Computed values

According to r2SCAN shifted to the HSE06 gap + SOC, Bi2O2IBr (P4mm) has a calculated blueshift of the absorption onset from the bandgap of 0.54 eV, a direct absorption edge (α = 10 μm⁻¹) of 2.97 eV, an α at 589 nm (direct transitions only) of 0.00 per μm and an ideal solar cell efficiency η (thickness L = 0.5 μm, direct absorption) of 11.4 %. According to r²SCAN, Ru2Sb2O7 (Fd-3m) has an EFG Vzz (Ru) of -2.53 ×10²¹ V/m², a Ru-site field-gradient asymmetry parameter of 0.00, an absolute value of the nuclear quadrupole coupling constant of ruthenium of 28.1 MHz, a highest NQR transition frequency for Ru of 8.43 MHz, an EFG Vzz (Sb) of 6.42 ×10²¹ V/m² and a Sb-site field-gradient asymmetry parameter of 0.00. According to r²SCAN, lanthanum palladium sulfide (La7Pd2S2) (Imm2) has a ΔEf of -1.08 eV/atom. At the r2SCAN+rVV10 level, SrAg2SeS (I4cm) shows an ab-plane hole mass of 0.64 m_0 and a hole effective mass along [001] of 4.1 m_0. At the r²SCAN level, the Ti-Ta-Mo compound TiTa5Mo6 (Immm) shows an average Bader volume of Ti of 10.2 Å³, an average Bader volume of Ta of 15.7 Å³ and an average Bader volume of Mo of 18.2 Å³. At the r²SCAN level, lanthanum scandium platinum silicide (LaScPt2Si2) (P-3m1) shows an EFG Vzz (La) of -5.45 ×10²¹ V/m², a La-site field-gradient asymmetry parameter of 0.00, an absolute value of the nuclear quadrupole coupling constant of lanthanum of 27.1 MHz, a highest NQR transition frequency for La of 5.81 MHz, an EFG Vzz (Sc) of 2.32 ×10²¹ V/m² and a Sc-site field-gradient asymmetry parameter of 0.00. At the r2SCAN+rVV10 level, Y6InSi2Te3 (C2/m) shows a total DOS at the Fermi energy calculated with SOC of 0.32 per eV per atom. According to r²SCAN, the Sr-Zn-Ga compound Sr3Zn8Ga3 (C2/m) has a L* value of 86, an a* (CIELAB colour) of 0.00, a b* of 1 and a chroma (C*ab) of 1. According to r2SCAN+rVV10, strontium zinc antimonide (SrZnSb) (C2/m) has an EFG Vzz (Sr) of 1.94 ×10²¹ V/m², a Sr-site field-gradient asymmetry parameter of 0.84, an absolute value of the nuclear quadrupole coupling constant of strontium of 14.3 MHz, a highest NQR transition frequency for Sr of 2.25 MHz, an EFG Vzz (Zn) of 4.81 ×10²¹ V/m² and a Zn-site field-gradient asymmetry parameter of 0.73. At the r²SCAN level, NdGaGe2O7 (P21/c) shows a Ge–O nearest-neighbor distance of 1.71 Å, a Ga–O nearest-neighbor distance of 1.85 Å and a Nd–O nearest-neighbor distance of 2.37 Å. At the r²SCAN level, manganese titanium telluride (Mn2TiTe4) (C2/m) shows a K0 of 50 GPa. At the r²SCAN level, NaY(SeO3)2 (Pna21) shows a CBM effective mass of 3.10 m_0. At the r²SCAN level, the La-Rh-Ir-Ga compound La2Rh3IrGa4 (P-4m2) shows an interband contribution to ε2 at 3 eV of 12 and an interband contribution to ε2 at 5 eV of 6.3. According to r2SCAN+rVV10, C12H10Cl2N2 (P-1) has a bulk/shear modulus ratio of 2.73, a compressional wave velocity of 3.43 km/s, a S-wave velocity VS of 1.70 km/s, a Debye sound velocity vD of 1.91 km/s, a T_Debye of 265 K and a minimum lattice thermal conductivity κ_min of 0.83 W m⁻¹ K⁻¹. At the r²SCAN level, the Hf-Rh-Sn compound Hf2Rh3Sn (P-3m1) shows an unscreened free-carrier plasma energy ħω_p of 3.79 eV, an unscreened plasma energy (minimum over polarisation directions) of 3.70 eV, a lowest bulk plasmon energy of 13.68 eV, a solar-weighted absorptance of an optically thick sample of 51 %, a daylight transmission at 10 nm thickness of 35 % and a width of the photon-energy range with hyperbolic dispersion of 0.00 eV. According to r²SCAN, D023-ZrGa3 (I4/mmm) has a D(EF) of 0.21 per eV per atom.